| Crystal | Space group | Case | Method | Remark | Result |
|---|---|---|---|---|---|
| Mg3Zn3SSe5 | Cm | under biaxial strain of +2.25% in the (001) plane, other dimensions fixed | r²SCAN | - | hole mass (harmonic mean over directions) 0.450 m_e; energy relative to the unstrained cell 9.704 meV/atom; mean in-plane stress, positive in tension 2.821 GPa |
| HfSnS4 | P-4m2 | - | SevenNet-0 (machine-learned potential) | - | formation energy -0.8 eV/atom |
| SnPb3Br8 | P-6m2 | - | rev-vdW-DF2 | - | density 5.006 g/cm³; mean distance to the nearest neighbour 3.055 Å; lattice constant a 4.190 Å; lattice constant c 30.11 Å; mean distance from the Pb site to its 6 nearest neighbours 3.060 Å |
| MoNb2N3 | C2/m | - | SevenNet-l3i5 (machine-learned potential) | doubtful: it relaxed to a cell whose proportions differ from the given one's by over 8% | volume 11 Å³/atom |
| Ni2SO | P4/mmm | - | PBEsol | doubtful | density of states within about 0.2 eV of the Fermi level 0.811 states/eV per atom; mean Fermi velocity 4.752 10⁵ m/s |
| WTiMoS6 | - | two-dimensional structure, uniaxially strained in-plane by +1%, normal to a shortest lattice vector, remaining dimensions unchanged | PBE | - | mean distance to the nearest neighbour 2.410 Å; height between the outermost atoms 3.186 Å; shortest distance from S to its first shell of neighbours 2.392 Å; longest distance from S to its first shell of neighbours 2.519 Å |
| RuFeS4 | P2/m | - | MACE-MPA-0 (machine-learned potential) | - | bulk modulus 174 GPa |
| ScInAlN3 | Imm2 | -1.5% strain along the [001] axis, no transverse cell relaxation | PBE | - | energy relative to the unstrained cell 3.151 meV/atom; uniaxial stress, positive in tension -6.171 GPa |